Compound, Case, Method, Remark, +4/+2 CTL referenced to the VBM of amorphous ZrO2 [eV]
O vacancy with 2 added H atoms near the amorphous ZrO2/amorphous Al2O3 interface, 0.1 Å into the amorphous Al2O3 from interface 1, DFT-HSE06, one site in one model; the passivant doesn't stay bonded at the defect; the defect moves or rebonds away from this site; a nearby site is lower; a lower state of another sort isn't counted; its depth differs with its charge; this method missed its lab check, 3.41